Calculations on the (001) facet of AlGaHf [P4/nmm] (7.0 Å thin film) with DFT-PBEsol yield an E_surf of 1.8 J m⁻².

Calculations on Ga₄AuRh₃La₂ [P-4m2] with rMS-RPBEl yield a mean density of states in a window of roughly ±0.4 eV centred on EF of 0.725 states/eV per atom.

Calculations on the (010) facet of CdMg₂Te₃ [Cc] (13.7 Å thin film) with DFT (LDA) yield a conduction band minimum below the vacuum level of 4.0 eV.

With DFT-r2SCAN, we obtain for BaNi3Ga2 [P-1] a formation energy per atom of -0.3 eV per atom.

Calculations on the (010) facet of ZnHg₂S₃ [Cmc2₁] (3.5 Å thin film) with optB88-vdW yield a conduction band minimum below the vacuum level of 4.4 eV.

With DFT-PBEsol, we obtain for the (101) surface of Zr4CoPt [P4/mcc] (8.3 Å film) a work function φ of 3.7 eV.

With N12, we obtain for CoMo₅Ta₆ [Immm] a mean density of states in a window of roughly ±0.4 eV centred on EF of 0.665 states/eV per atom.

With DFT-HSE06, we obtain for Cs_Sr (3-fold site) in Sr₂ZnAsBi [P-1] (substituted fraction x = 1/12) a computed largest energy gap near the Fermi level of 0.456 eV and a computed E_gap (HOMO-LUMO) of 0.000 eV.

Calculations on the (001) surface of CaIrInGa2Al [Pmma] (14.2 Å film) with optB88-vdW (remark: doubtful: it includes the strain energy of another functional's geometry) yield an E_surf of 1.1 J m⁻².

Calculations on VNb₃O₈ [Pm] with DFT-HSE06 (remark: doubtful: it includes the strain energy of another functional's geometry) yield a formation energy per atom of -2.6 eV per atom.

With DFT-HSE06, we obtain for W₄TaSi₁₀ [I4/mmm] a mean density of states in a window of roughly ±0.4 eV centred on EF of 0.131 states/eV per atom.

Calculations on ScLuS3 [Pnma] with PET-OMAD-S (machine-learned potential) yield an arithmetic mean of the Voigt and Reuss shear moduli of 32.26 GPa, an aggregate Young's modulus Y (VRH) of 83.77 GPa, an ω_max(Γ) of the simulation cell of 343.7 1/cm, a ν (Hill average) of 0.298, a longitudinal wave speed cL in a polycrystal of 4.690 km s⁻¹ and an aggregate shear-wave velocity VS of 2.514 km s⁻¹.